Simulation summary

At the PBEsol level, In3Cu2RhMg3 (P-62m, no. 189) shows a ΔEf of -0.16 eV per atom.
At the PET-OMat-S (machine-learned potential) level, CoSc2Mg2 (I4/mmm, no. 139) shows a ΔEf of -0.19 eV per atom.
At the PET-OMat-S (machine-learned potential) level, ZrMn3In6 (Pm) shows a ΔEf of 0.09 eV per atom.
At the r2SCAN level, VTiHfSe6 (Cm, no. 8) (remark: doubtful: it includes the strain energy of another functional's geometry) shows a ΔEf of -1.19 eV per atom.
According to PBEsol+D3, chalcopyrite zinc tin arsenide has a ΔEf of -0.16 eV per atom. Measurements on it find a formation enthalpy of -58.6 kJ/mol, or -0.152 eV/atom.
At the r2SCAN level, Li2SOH2 (Pmn2_1, no. 31) shows a ΔEf of -1.26 eV per atom.
At the r2SCAN level, ZnHf2C (R-3m, no. 166) shows a ΔEf of -0.68 eV per atom.
At the TM level, Pt2MoSi2Ge (Pmc2_1, no. 26) (remark: doubtful: it includes the strain energy of another functional's geometry) shows a ΔEf of -0.61 eV per atom.
According to vdW-DF, an atomically thin sheet of scandium(III) selenide (R-3m, no. 166) (1 layer) (remark: doubtful: it includes the strain energy of another functional's geometry) has a ΔEf of -1.73 eV per atom.
At the MACE-MPA-0+D3(BJ) (machine-learned potential) level, an atomically thin sheet of TlLiCl4 (C2/m, no. 12) (1 layer) shows a ΔEf of -1.23 eV per atom.
According to LDA, Al3Mn3Si2Ge (Fmm2, no. 42) (remark: doubtful: it includes the strain energy of another functional's geometry) has a ΔEf of -0.39 eV per atom.
At the r2SCAN+SOC level, Al2PdPt2Zr3Mg (Amm2, no. 38) (remark: doubtful: it includes the strain energy of another functional's geometry) shows a ΔEf of -0.93 eV per atom.
According to SevenNet-0 (machine-learned potential), Mg8Sn2Se5STe4 (Pm) has a ΔEf of -0.91 eV per atom.
At the PET-OMat-S (machine-learned potential) level, Ta6Mo3W2Co (Immm) shows a ΔEf of -0.14 eV per atom.
According to PET-OMat-S (machine-learned potential), CoAuS2 (R-3m, no. 166) has a ΔEf of -0.36 eV per atom.
According to LDA, TaBSe (R-3m) (remark: doubtful: it includes the strain energy of another functional's geometry) has a ΔEf of -0.85 eV per atom.
According to r2SCAN+D3(BJ)+SOC, AuSnNb4C2 (C2/m, no. 12) (remark: doubtful: it includes the strain energy of another functional's geometry) has a ΔEf of -0.57 eV per atom.
At the GAM level, CoRu5NbTa3 (Cm, no. 8) (remark: doubtful: it includes the strain energy of another functional's geometry) shows a ΔEf of -0.22 eV per atom.
According to HSE06+D3(BJ), an atomically thin sheet of TiHf2Te6 (C2/m, no. 12) (1 layer) (remark: doubtful: it includes the strain energy of another functional's geometry) has a ΔEf of -0.71 eV per atom.
According to LDA, WAlO4 (P21/c) (remark: doubtful: it includes the strain energy of another functional's geometry) has a ΔEf of -2.82 eV per atom.
At the BEEF-vdW level, ScYLa2 (R3m, no. 160) (remark: doubtful: it includes the strain energy of another functional's geometry) shows a ΔEf of 0.07 eV per atom.
According to LDA, InAgMgS3 (Cm, no. 8) (remark: doubtful: it includes the strain energy of another functional's geometry) has a ΔEf of -0.81 eV per atom.
At the HSE06 level, AuAsTe (C2/m, no. 12) (remark: doubtful: it includes the strain energy of another functional's geometry) shows a ΔEf of 0.05 eV per atom.
At the PBEsol level, Sc2Bi5YO12 (P1, no. 1) shows a ΔEf of -2.15 eV per atom.
According to MS2, ordered Ti3Te0.5Se0.5 (Pm-3, no. 200) (remark: doubtful: it includes the strain energy of another functional's geometry) has a ΔEf of -0.38 eV per atom.
According to MACE-MPA-0 (machine-learned potential), MoTaHf2Ge2 (Pmc2_1, no. 26) has a ΔEf of -0.58 eV per atom.
At the LDA level, ordered Zr0.5Ti0.5CoNi6 (I4/mmm, no. 139) shows a ΔEf of -0.19 eV per atom.
According to BEEF-vdW, Au3La (P6_3/mmc, no. 194) has a ΔEf of -0.71 eV per atom.
According to r2SCAN+rVV10, Au2NiMo (P4mm, no. 99) has a ΔEf of 0.08 eV per atom.
According to LDA, ordered SrBa1.5Ca0.5NSb (Fmmm, no. 69) has a ΔEf of -1.05 eV per atom.
According to PBEsol, Al2ScCa2Se6 (C2, no. 5) has a ΔEf of -1.36 eV per atom.
According to rev-vdW-DF2, Sn2SeSC2N2F2 (Pmn2_1, no. 31) has a ΔEf of -0.62 eV per atom.